crystal, symmetry, theory, result
Zn2InO2(BO3), "Pbam, orthorhombic", r²SCAN, net moment 0.00 μB per atom
LiPt2Be (210), "Fm-3m, cubic", r²SCAN, surface energy 1.82 J/m²
Ta3Nb2V2S2, "I4/mmm, tetragonal", r²SCAN, volume 17.0 Å³ per atom
Ra7Ti8O24, "Pm-3m, cubic", r2SCAN+rVV10, energy of formation -3.19 eV per atom
CsHf3Sb2, "P-3m1, trigonal", r2SCAN+rVV10, net moment 0.00 μB per atom
CaLu2HfSe6, "Cmcm, orthorhombic", HSE, calculated least direct gap 2.40 eV; calculated band gap with spin-orbit coupling 1.84 eV
Be3Po2Te, "Cmc21, orthorhombic", HSE, net moment 0.00 μB per atom
Si9C9F, P-3m1, r2SCAN+rVV10, energy of formation -0.49 eV per atom